crystal	space group	method	result	measured
OsMg2N4	I-42d	r2SCAN	density ρ 5.10 g/cm³; E_compound − E_competing phases 162 meV per atom; crystal binding energy relative to isolated atoms 4.67 eV per atom	-
ScHS2	Cmc2_1	vdW-DF3-opt2	density ρ 2.37 g/cm³; E_compound − E_competing phases 33 meV per atom	-
Tl3AsO4	P-43m	r2SCAN	density ρ 7.43 g/cm³; crystal binding energy relative to isolated atoms 3.61 eV per atom; D(EF) 0.06 per eV per atom	-
AcSb2	Cmce	r2SCAN+rVV10	density ρ 7.81 g/cm³; E_compound − E_competing phases -7 meV per atom; crystal binding energy relative to isolated atoms 4.15 eV per atom; D(EF) 0.31 per eV per atom	-
AuPClF3	P2_1/m	r2SCAN+D4	density ρ 4.79 g/cm³	-
GaTi4	I4/m	PBE	density ρ 5.21 g/cm³; E_compound − E_competing phases 37 meV per atom; crystal binding energy relative to isolated atoms 4.97 eV per atom; D(EF) 1.49 per eV per atom	-
SnPtTe	P2_1/c	r2SCAN+rVV10	density ρ 10.19 g/cm³; crystal binding energy relative to isolated atoms 4.59 eV per atom; D(EF) 0.086 per eV per atom	-
Mg3Pt4Zn	P4/mmm	PBEsol	density ρ 12.76 g/cm³; D(EF) 0.25 per eV per atom	-
LuRu2	Fd-3m	r2SCAN	density ρ 12.27 g/cm³; E_compound − E_competing phases 38 meV per atom; crystal binding energy relative to isolated atoms 6.00 eV per atom; D(EF) 0.84 per eV per atom	-
BaK2I4	I-42d	r2SCAN	density ρ 4.03 g/cm³; E_compound − E_competing phases 9 meV per atom; crystal binding energy relative to isolated atoms 3.12 eV per atom	BaK2I4 (I-43d): density 4.12 g/cm³ (Eu-doped)
kalsilite (AlKSiO4)	P6_3	r2SCAN	density ρ 2.61 g/cm³; E_compound − E_competing phases -52 meV per atom; crystal binding energy relative to isolated atoms 5.95 eV per atom	density 2.6 g/cm³ (kalsilite)
Rh2Cs3Cl9	R3m	PBE	density ρ 3.47 g/cm³; E_compound − E_competing phases -53 meV per atom; crystal binding energy relative to isolated atoms 3.20 eV per atom	-
CuCs3Cl5	C2/c	r2SCAN+rVV10	density ρ 3.90 g/cm³; E_compound − E_competing phases 51 meV per atom; crystal binding energy relative to isolated atoms 3.26 eV per atom	-
NbSi2CN3	P3m1	r2SCAN+rVV10	density ρ 4.45 g/cm³; crystal binding energy relative to isolated atoms 6.25 eV per atom; D(EF) 0.079 per eV per atom	-
SbN	Pmn2_1	r2SCAN+rVV10	density ρ 5.99 g/cm³; crystal binding energy relative to isolated atoms 3.49 eV per atom	-
matlockite-type SrBrF	P4/nmm	r2SCAN	density ρ 4.71 g/cm³; E_compound − E_competing phases -60 meV per atom	-
Fe2Ba3O7	P2_1/m	r2SCAN+U	density ρ 6.02 g/cm³; E_compound − E_competing phases 23 meV per atom	-
Mn2Au2Al	I4/mmm	r2SCAN	density ρ 11.16 g/cm³; E_compound − E_competing phases 73 meV per atom; crystal binding energy relative to isolated atoms 3.69 eV per atom; D(EF) 0.27 per eV per atom	-
Ru2LiB2	I4/mmm	r2SCAN	density ρ 5.54 g/cm³; crystal binding energy relative to isolated atoms 5.36 eV per atom; D(EF) 0.48 per eV per atom	-
YKSe2	P6_3/mmc	r2SCAN	density ρ 4.08 g/cm³; E_compound − E_competing phases 6 meV per atom; crystal binding energy relative to isolated atoms 4.56 eV per atom	-
CoRb2I4	P2_1/m	r2SCAN	density ρ 3.96 g/cm³; E_compound − E_competing phases -46 meV per atom; crystal binding energy relative to isolated atoms 2.75 eV per atom	density 4.02 g/cm³ (Sr2GeS4 type, single crystal, measured density)
Ta4ScN5	R-3m	r2SCAN	density ρ 13.02 g/cm³; E_compound − E_competing phases 34 meV per atom; crystal binding energy relative to isolated atoms 7.51 eV per atom; D(EF) 0.04 per eV per atom	-
Sb2O6S	P2_12_12	PBE	density ρ 3.34 g/cm³; E_compound − E_competing phases 22 meV per atom; crystal binding energy relative to isolated atoms 4.31 eV per atom	Sb2O6S (phase not stated): density 4.89 g/cm³ (listed as specific gravity)
ZnLi2Si	P6_3/mmc	PBE	density ρ 2.83 g/cm³; E_compound − E_competing phases -47 meV per atom; crystal binding energy relative to isolated atoms 2.51 eV per atom; D(EF) 0.10 per eV per atom	-
Na2Pt	I4/mcm	PBE	density ρ 5.66 g/cm³; crystal binding energy relative to isolated atoms 2.74 eV per atom; D(EF) 0.41 per eV per atom	-
Cr2Cd2O5	C2/m	r2SCAN+U	density ρ 6.45 g/cm³; E_compound − E_competing phases 97 meV per atom	-
Cs3Si2Cl11	P-42m	r2SCAN+rVV10	density ρ 2.69 g/cm³; E_compound − E_competing phases 55 meV per atom; crystal binding energy relative to isolated atoms 3.42 eV per atom	-
Rh8Fe	P-3m1	r2SCAN	density ρ 11.92 g/cm³; E_compound − E_competing phases 46 meV per atom; crystal binding energy relative to isolated atoms 5.37 eV per atom; D(EF) 1.21 per eV per atom	-
Pr2LiRbH6	P4/nmm	PBE	density ρ 3.84 g/cm³; E_compound − E_competing phases 55 meV per atom; D(EF) 0.20 per eV per atom	-
MnHfSi	P-62m	PBE	density ρ 9.86 g/cm³; E_compound − E_competing phases 13 meV per atom; crystal binding energy relative to isolated atoms 5.62 eV per atom; D(EF) 0.44 per eV per atom	-
CuCsTe4	P2_1/c	r2SCAN+rVV10	density ρ 5.52 g/cm³; E_compound − E_competing phases 8 meV per atom; crystal binding energy relative to isolated atoms 2.89 eV per atom	-
FeTaAs4	Cm	PBE	density ρ 8.73 g/cm³; E_compound − E_competing phases 173 meV per atom; crystal binding energy relative to isolated atoms 4.35 eV per atom; D(EF) 0.25 per eV per atom	-